Crystal & Symmetry & System & Method & Remark & Result \\
\hline
BiLaO2Se & P21/m & - & r2SCAN & - & effective mass of electrons 0.83 mₑ \\
Ti2V3C4 & C2/m & Ta substituting for V (6-fold site), 1 in 9 & r2SCAN & - & electronic DOS in a window of about ±0.4 eV centered on the Fermi energy 0.420 states/eV per atom \\
PbSnMnZr6 & P-6 & - & r²SCAN+rVV10 & - & formation energy per atom -0.31 eV atom⁻¹ \\
Pb6STe5 & P-3m1 & Bi on the Pb site (site 2 of 3), substituted fraction x = 1/24 & SevenNet-l3i5 (machine-learned potential) & - & energy of substitution 0.46 eV \\
Ti2Hf3S10 & C2/m & - & PET-MAD-S 1.6+D3(BJ) (machine-learned potential) & - & arithmetic mean of the Voigt and Reuss shear moduli 24.43 GPa; polycrystalline Young's modulus (Hill) 60.54 GPa; Poisson's ratio νH in the Hill approximation 0.239 \\
orthorhombic KCN & Pmmn & P on the N site, substituted fraction x = 1/8 & HSE06 & - & calculated widest band gap in the vicinity of the Fermi level 4.743 eV; calculated occupied-unoccupied gap 4.743 eV \\
Cu2Ti & P6/mmm & Mg on the Ti site, substituted fraction x = 1/9 & r2SCAN & - & electronic DOS in a window of about ±0.4 eV centered on the Fermi energy 0.634 states/eV per atom \\
Sn3S4Se2 & - & As on the Se site in a sheet, As doping level: 16.7% & rSCAN & doubtful & WF 6.34 eV \\
IrCo4Pt & P-3m1 & - & PET-OMat-S (machine-learned potential) & - & formation energy per atom 0.03 eV atom⁻¹ \\
La2CrNiO6 & R-3 & - & MACE-MPA-0 (machine-learned potential) & - & cell volume per atom 12.1 A^3/atom \\
Zn3SSeTe & Imm2 & - & r2SCAN & - & harmonic average of the effective mass of holes over crystal directions 0.293 mₑ \\
(010) SnIn2TeO8 surface & Cmmm & slab thickness = 7.0 Å & PBEsol & - & E_vac − E_CBM 6.32 eV \\